Simulation summary

monoclinic LaRuGe2 (P21/m) by DFT-r2SCAN => stiffness coefficient c44 46.9 GPa, stiffness coefficient c55 51.7 GPa, stiffness coefficient c66 50.9 GPa, stiffness coefficient c15 -10.7 GPa, stiffness coefficient c25 13.6 GPa, stiffness coefficient c35 -20.9 GPa
rhombohedral In3CrO6 (R-3) by DFT-HSE06 => calculated bandgap energy 3.00 eV
orthorhombic Sr3PdZn2 (Pnma) by DFT-r2SCAN => average Bader volume per Sr atom 24.5 Å^3, average Bader volume per Pd atom 33.1 Å^3, average Bader volume per Zn atom 39.4 Å^3
triclinic C14H24Ag2F4O4S4 (P-1) by r²SCAN+rVV10 => stiffness coefficient c45 0.8 GPa, stiffness coefficient c46 0.5 GPa, stiffness coefficient c56 2.4 GPa
LuNi2B2C (I4/mmm) by DFT-r2SCAN => PDOS(EF) of lutetium 5d orbitals per eV per atom of Lu 0.53, PDOS(EF) of lutetium 4f orbitals per eV per atom of Lu 0.006, PDOS(EF) of nickel 3d orbitals per eV per atom of Ni 0.79, PDOS(EF) of boron 2p orbitals per eV per atom of B 0.26, PDOS(EF) of carbon 2p orbitals per eV per atom of C 0.12
triclinic La3CoSn (P-1) by DFT-r2SCAN => V/N 28.9 Å³ per atom
RbAgCdBr4 (P21/m) by r²SCAN+rVV10 => hole mass along the b-axis 0.61 m_0, hole mass along an axis tilted 10° from [10−1] 15 m_0
orthorhombic LaNiAu2 (Cmcm) by DFT-r2SCAN => width of the hyperbolic frequency range 0.00 eV, absorptive part ε2 of the interband dielectric function averaged from 800 to 2500 nm 34
tetragonal Y2MoO6 (P42/mnm) by DFT-r2SCAN => rigidity modulus 69.5 GPa, Young's modulus of elasticity 184 GPa, Poisson's ratio 0.32, mass density 5.06 g/cm^3, B 169 GPa, elastic anisotropy (universal index) 1.9
cubic V6PdSi (Pm-3) by DFT-r2SCAN => V/N 13.3 Å³ per atom
hexagonal Zr5CuSn3 (P63/mcm) by DFT-r2SCAN => interband contribution to ε2 at 0.5 eV 62, interband contribution to ε2 at 0.75 eV 23, interband contribution to ε2 at 1 eV 21, interband contribution to ε2 at 1.25 eV 25, interband contribution to ε2 at 1.5 eV 20, interband contribution to ε2 at 2 eV 16
rhombohedral Fr3(B12H12)Cl (R-3m) by DFT-r2SCAN => energy above hull (E_hull) 0.0 meV/atom, mass density 3.66 g/cm^3, formation enthalpy with spin-orbit coupling -0.548 eV/atom
orthorhombic PtCuSi (Pnma) by DFT-r2SCAN => reflectance at a wavelength of 450 nm 49 %, reflectance at a wavelength of 550 nm 49 %, reflectance at a wavelength of 633 nm 52 %, reflectance at a wavelength of 650 nm 53 %
TaNi12Ge3 (P4/mmm) by DFT-r2SCAN => reflectance at a wavelength of 450 nm 54 %, reflectance at a wavelength of 550 nm 59 %, reflectance at a wavelength of 633 nm 68 %, reflectance at a wavelength of 650 nm 68 %
monoclinic CrBrCl2 (C2/m) by DFT-HSE06 => calculated bandgap energy 3.31 eV
orthorhombic LiCdIn2Cl5 (Cmc21) by r²SCAN+rVV10 => main component Vzz of the EFG tensor at Li 0.093 ×10²¹ V/m², EFG asymmetry (Li) 0.42, absolute value of eQV_zz/h at the lithium nucleus 0.090 MHz, maximum lithium nuclear quadrupole resonance (NQR) frequency 0.046 MHz, main component Vzz of the EFG tensor at Cd 2.30 ×10²¹ V/m², EFG asymmetry (Cd) 0.50
triclinic CaFeV(P2O7)2 (P1) by r²SCAN+U => stiffness coefficient c24 6.8 GPa, stiffness coefficient c25 -4.3 GPa, stiffness coefficient c26 5.1 GPa, stiffness coefficient c34 -1.9 GPa, stiffness coefficient c35 2.3 GPa, stiffness coefficient c36 9.8 GPa
SrY12Co6 (Im-3) by DFT-r2SCAN => formation energy from the elements 0.01 eV/atom
monoclinic BaO2 (C2/c) by DFT-r2SCAN => K/μ 1.90, longitudinal sound velocity vL 4.50 km/s, transverse sound velocity 2.50 km/s, average acoustic velocity 2.79 km/s, Debye temperature TD 325 K, minimal lattice thermal conductivity (k_min) 0.81 W/m·K
orthorhombic Ga8Ge (Fmmm) by DFT-r2SCAN => width of the hyperbolic frequency range 0.00 eV, absorptive part ε2 of the interband dielectric function averaged from 800 to 2500 nm 82
orthorhombic ZnAl3 (Cmmm) by DFT-r2SCAN => absorption cross section per particle volume (C_abs/V) for a small sphere immersed in water, 400 to 700 nm 3.4 μm²/μm³, absorption cross section per particle volume (C_abs/V) for a small sphere immersed in water, 700 to 1350 nm 1.0 μm²/μm³
tetragonal YMg30CoO32 (P4/mmm) by r²SCAN+U => formation energy from the elements -2.98 eV/atom
Li2VBr4 (Cmmm) by r²SCAN+U => electron band mass 2.40 m_0
monoclinic InZr5S8 (C2/m) by DFT-r2SCAN => plasma frequency 1.88 eV, Fermi velocity vF (rms) 2.25 ×10⁵ m/s, ρ·λ 34.3 ×10⁻¹⁶ Ω m², minimum unscreened plasma frequency 1.22 eV, maximum plasma energy ħω_p 2.65 eV, product of resistivity and electron mean free path along the most favourable axis 18.7 ×10⁻¹⁶ Ω m²
hexagonal CaPt3B (P-6m2) by DFT-r2SCAN => plasma frequency 3.98 eV, Fermi velocity vF (rms) 8.20 ×10⁵ m/s, ρ·λ 26.5 ×10⁻¹⁶ Ω m², minimum unscreened plasma frequency 3.93 eV, maximum plasma energy ħω_p 4.00 eV, product of resistivity and electron mean free path along the most favourable axis 25.8 ×10⁻¹⁶ Ω m²
cubic Ti3Sn (Pm-3m) by DFT-r2SCAN => formation energy from the elements -0.30 eV/atom
trigonal InGaAl2Cl8 (P-3m1) by DFT-HSE06 => calculated bandgap energy 4.71 eV
tetragonal NbNiPt14 (P4/mmm) by DFT-r2SCAN => net spin moment 0.00 μB per atom
tetragonal ScCoBN (P4/nmm) by DFT-r2SCAN => PDOS(EF) of scandium 3d orbitals per eV per atom of Sc 0.23, PDOS(EF) of cobalt 3d orbitals per eV per atom of Co 0.67, PDOS(EF) of boron 2p orbitals per eV per atom of B 0.051, PDOS(EF) of nitrogen 2p orbitals per eV per atom of N 0.030
cubic Cs2CdSnBr6 (Fm-3m) by r²SCAN+rVV10 shifted to the HSE06 gap => long-wavelength index of refraction 2.09, electronic dielectric constant 4.36, RI at 589 nm 2.31, threshold energy for direct absorption of 1 per micrometer 2.71 eV, calculated energy difference ΔE (absorption onset minus band gap) 0.88 eV, threshold energy for direct absorption of 10 per micrometer 2.71 eV
trigonal AuNb2S4 (P3m1) by r²SCAN+rVV10 => minimum gold–sulfur bond distance d_min 2.31 angstrom, minimum niobium–sulfur bond distance d_min 2.46 angstrom
SrZnGaAl2 (Imm2) by DFT-r2SCAN => PDOS(EF) of strontium 4d orbitals per eV per atom of Sr 0.30, PDOS(EF) of zinc 3d orbitals per eV per atom of Zn 0.010, PDOS(EF) of gallium 4s orbitals per eV per atom of Ga 0.015, PDOS(EF) of gallium 4p orbitals per eV per atom of Ga 0.26, PDOS(EF) of aluminum 3p orbitals per eV per atom of Al 0.20